crystal & space group & theory & remark & energy of mixing from SrGe2Br6 and SrGe2Cl6 in the C2/m structure [meV/atom] \\
\hline
monoclinic SrGe$_2$BrCl$_5$ & Cm, no. 8 & PET-MAD-S 1.6 (machine-learned potential) & doubtful: it includes the strain energy of another functional's geometry & -12.66 \\
monoclinic SrGe$_2$Br$_3$Cl$_3$ & Cm, no. 8 & LDA & doubtful: it includes the strain energy of another functional's geometry & -2.770 \\